First-principles data

| Crystal | Space group | Method | Computed least direct gap [eV] |
|---|---|---|---|
| CsAgCdTe2 | P21/c | r2SCAN+rVV10 | 1.14 |
| K2O7S2 | C2 | HSE06 | 7.26 |